Calculated properties

With PBE0-D3(BJ)//ωB97X-D3(BJ), we obtain for the gas-phase dissociative electron attachment e⁻ + AlMe2(NSi2H6) → AlMe2 + NSi2H6⁻ (remark: not checked against measurements) a thermochemical onset at 0 K of 1.89 eV.
Calculations on the gas-phase dissociative ionization e⁻ + SiMe2(OMe)2 → SiMe(OMe)2 + CH3⁺ + 2 e⁻ with B2GP-PLYP-D3(BJ)//ωB97X-D3(BJ) (remark: not checked against measurements) yield a thermochemical onset at 0 K of 13.76 eV.
Calculations on dissociative ionization of gas-phase MnS2 by electron impact to give MnS⁺ + S + 2e⁻ with CCSD(T)//ωB97X-D3(BJ) (remark: not checked against measurements) yield a thermochemical onset at 0 K of 10.89 eV.
Calculations on the gas-phase ion-pair formation e⁻ + SiClI3 → SiClI2⁺ + I⁻ + e⁻ with PBE0-D3(BJ)//ωB97X-D3(BJ) (remark: not checked against measurements) yield a thermochemical onset at 0 K of 7.37 eV.
Calculations on the gas-phase dissociative ionization e⁻ + GaCl2(NHtBu) → GaCl2⁺ + NHtBu + 2 e⁻ with ωB97M-V//ωB97X-D3(BJ) (remark: not checked against measurements) yield a thermochemical onset at 0 K of 11.58 eV.
With ωB97M-V//ωB97X-D3(BJ), we obtain for the gas-phase dissociative electron attachment e⁻ + Hf(NMe2)2(NEtMe) → Hf(NMe2)2⁻ + NEtMe (remark: not checked against measurements) a thermochemical onset at 0 K of 3.70 eV.
Calculations on the gas-phase dissociative electron attachment e⁻ + B(OiPr) → B⁻ + OiPr with PBE0-D3(BJ)//ωB97X-D3(BJ) (remark: not checked against measurements) yield a thermochemical onset at 0 K of 5.74 eV.
With B2GP-PLYP-D3(BJ)//ωB97X-D3(BJ), we obtain for the gas-phase dissociative ionization e⁻ + SiMe(SiH3) → SiMe + SiH3⁺ + 2 e⁻ (remark: not checked against measurements) a thermochemical onset at 0 K of 10.55 eV.
Calculations on the gas-phase dissociative ionization e⁻ + Ti(OtBu) → Ti⁺ + OtBu + 2 e⁻ with ωB97M-V//ωB97X-D3(BJ) (remark: not checked against measurements; unsure, as CCSD(T) disagrees; a ground state's spin is unsure) yield a thermochemical onset at 0 K of 10.58 eV.
With ωB97M-V//ωB97X-D3(BJ), we obtain for the gas-phase dissociative electron attachment e⁻ + SiMe2(OMe)2 → SiMe2(OMe) + OCH3⁻ (remark: not checked against measurements) a thermochemical onset at 0 K of 3.76 eV.
With CCSD(T)//ωB97X-D3(BJ), we obtain for the gas-phase dissociative ionization e⁻ + SiH3(iBu) → SiH3 + iBu⁺ (rearranged) + 2 e⁻ (remark: not checked against measurements) a thermochemical onset at 0 K of 10.20 eV.
Calculations on the gas-phase dissociative ionization e⁻ + SiF2(SMe) → SiF2⁺ + SMe + 2 e⁻ with ωB97M-V//ωB97X-D3(BJ) (remark: not checked against measurements) yield a thermochemical onset at 0 K of 12.24 eV.
Calculations on the gas-phase ion-pair dissociation e⁻ + TaCl3I → TaCl3⁺ + I⁻ + e⁻ with r2SCAN-D4//ωB97X-D3(BJ) (remark: not checked against measurements) yield a thermochemical onset at 0 K of 7.48 eV.
With B2GP-PLYP-D3(BJ)//ωB97X-D3(BJ), we obtain for the gas-phase dissociative ionization e⁻ + AlHPh → AlH⁺ + Ph + 2 e⁻ (remark: not checked against measurements) a thermochemical onset at 0 K of 10.62 eV.
Calculations on the gas-phase dissociative electron attachment e⁻ + ZrF3(NMe2) → ZrF3 + NMe2⁻ with PBE0-D3(BJ)//ωB97X-D3(BJ) (remark: not checked against measurements) yield a thermochemical onset at 0 K of 3.36 eV.
With r2SCAN-D4//ωB97X-D3(BJ), we obtain for the gas-phase dissociative electron attachment e⁻ + Y(tBu)Cl2 → YCl2⁻ + tBu (remark: not checked against measurements) a thermochemical onset at 0 K of 1.13 eV.